First-principles data

reaction TiCpCl3* → TiCpCl2* + Cl* on Si-terminated C54-TiSi2(111) precovered with 3.7 N(CH3)2 per nm², supercell area of 1.36 nm² by RPBE//rev-vdW-DF2 (remark: the layer rearranges into a higher form than its reference, and a lower one may exist; the reactant is unbound in this method, so this means little) -> reaction barrier measured from the adsorbed reactant 1.41 eV
bond scission of adsorbed CHCHCCH(O)CH2CH2CC that gives CHCHCCH(O)CH2CHCC* and H* on rhodium (100) by rev-vdW-DF2 (remark: this method missed its lab check) -> reaction barrier measured from the adsorbed reactant 1.17 eV
the reaction CH3CH2NCH2* → CH2CH2NCH2* + H* on Al-terminated Ni2Al3(10-11) by r2SCAN+rVV10//rev-vdW-DF2 (remark: the same calculation in rev-vdW-DF2 missed its lab check) -> reaction barrier measured from the adsorbed reactant 1.71 eV, TS energy vs. gas-phase reactant -1.01 eV
reaction Zr(CH3C(CH2)CH3)CpCl2* → ZrCpCl2* + CH3C(CH2)CH3* on Al-terminated D023-ZrAl3(110) by optB88-vdW//rev-vdW-DF2 (remark: the same calculation in rev-vdW-DF2 missed its lab check; a bond is so stretched that an adsorbate may be little more than its pieces) -> reaction barrier measured from the adsorbed reactant 0.25 eV
SiCl4* → SiCl3* + Cl* step on Ni-terminated δ-Ni2Si(100), indexed with b < a < c, at an Si precoverage of 15.3 nm⁻², supercell area of 1.05 nm² by r2SCAN+rVV10//rev-vdW-DF2 (remark: the same calculation in rev-vdW-DF2 missed its lab check on clean surfaces' barriers) -> reaction barrier measured from the adsorbed reactant 0.83 eV, reverse activation energy relative to the separately adsorbed products 1.60 eV, TS energy vs. gas-phase reactant 0.36 eV
loss of one H atom from adsorbed CH3CH(CH3)OH to the Ru(0001) surface, leaving CH3CH(CH2)OH* and H*, at a CH2CHCH2 precoverage of 2.9 per nm², supercell area of 1.02 nm² by r2SCAN+rVV10//rev-vdW-DF2 (remark: the same calculation in rev-vdW-DF2 missed its lab check on clean surfaces' barriers) -> reaction barrier measured from the adsorbed reactant 0.74 eV
reaction Al(CH3)2Cl* → Al(CH3)Cl* + CH3* on Al-terminated θ-CuAl2(001) precovered with 2.2 Me-amd per nm², 1.83 nm² cell, Me-amd: N,N'-dimethylacetamidinate by RPBE//rev-vdW-DF2 (remark: the layer rearranges into a lower form than its reference; the layer has a lower arrangement that the search missed; the barrier may be too high, as the path starts above the reactants' lowest state; counts from the reactant's rearranged layer; the top may be too high, as its layer is in a higher form than the reactant's) -> reaction barrier measured from the adsorbed reactant 1.28 eV
the reaction AlH3(N(CH3)3)* → AlH3* + N(CH3)3* on Al/Ni-terminated NiAl(110) precovered with 3.0 Me-amd per nm², 1.64 nm² cell, Me-amd: N,N'-dimethylacetamidinate by RPBE//rev-vdW-DF2 (remark: getting through the layer probably has a higher barrier; the reactant is unbound in this method, so this means little) -> reaction barrier measured from the adsorbed reactant 2.67 eV
dissociation of adsorbed SiClN(CH3)2 into adsorbed SiN(CH3)2 and Cl on the Co/Si-terminated CoSi2(110) surface by r2SCAN+rVV10//rev-vdW-DF2 (remark: the same calculation in rev-vdW-DF2 missed its lab check) -> reaction barrier measured from the adsorbed reactant 0.51 eV
reaction SiCl4* → SiCl3* + Cl* on Si-terminated IrSi(011) (axes b < a < c) precovered with 7.6 Cl per nm², supercell area of 1.57 nm² by r2SCAN+rVV10//rev-vdW-DF2 (remark: the same calculation in rev-vdW-DF2 missed its lab check on clean surfaces' barriers; the barrier may be too high, as the path starts above the reactants' lowest state; the layer rearranges into a higher form than its reference, and a lower one may exist) -> reaction barrier measured from the adsorbed reactant 2.88 eV, TS energy vs. gas-phase reactant 2.53 eV, transition-state destabilization relative to the clean surface, both energies referenced to the gas (positive = less stable) 2.24 eV
dissociation of adsorbed CNH2 into adsorbed CNH and H on the Al/Ru-terminated RuAl(110) surface by r2SCAN+rVV10//rev-vdW-DF2 (remark: the same calculation in rev-vdW-DF2 missed its lab check; the slab's lower magnetic state isn't used) -> reaction barrier measured from the adsorbed reactant 1.34 eV
bond scission of adsorbed Mo(CH2CHCHCH2)2 that gives Mo(CH2CHCHCH2)(CH2CHCCH2)* and H* on molybdenum (110) by RPBE//rev-vdW-DF2 -> reaction barrier measured from the adsorbed reactant 0.64 eV
SiH3N(CH3)2(ads) → SiH2N(CH3)2(ads) + H(ads) on Mo3Si(110) (Si termination, Mo precoverage 17.7 nm⁻²), supercell area of 1.35 nm² by optB88-vdW//rev-vdW-DF2 (remark: the same calculation in rev-vdW-DF2 missed its lab check on clean surfaces' barriers; it may split as it lands; the saddle is mainly another motion than the bond's breaking) -> reaction barrier measured from the adsorbed reactant 0.41 eV
the reaction SiHCH2CHCH2* → CH2CHCH2* + SiH* on Ni/Si-terminated NiSi(010) (axes b < a < c) by rev-vdW-DF2 (remark: this method missed its lab check) -> reaction barrier measured from the adsorbed reactant 0.92 eV
the reaction cyclo[CCH(O)CH2CH2CHCHCH2CH2]* → cyclo[CCH(O)CH2CH2CCHCH2CH2]* + H* on Ir(100) by rev-vdW-DF2 (remark: this method missed its lab check) -> reaction barrier measured from the adsorbed reactant 0.09 eV
CH2CHCH2(ads) → CH2CCH2(ads) + H(ads) on NiSi2(111) (Si termination, Ni precoverage 15.6 nm⁻²), supercell area of 1.15 nm² by optB88-vdW//rev-vdW-DF2 (remark: the same calculation in rev-vdW-DF2 missed its lab check on clean surfaces' barriers) -> reaction barrier measured from the adsorbed reactant 1.17 eV, reverse activation energy relative to the separately adsorbed products 0.22 eV, transition-state destabilization relative to the clean surface, both energies referenced to the gas (positive = less stable) 0.01 eV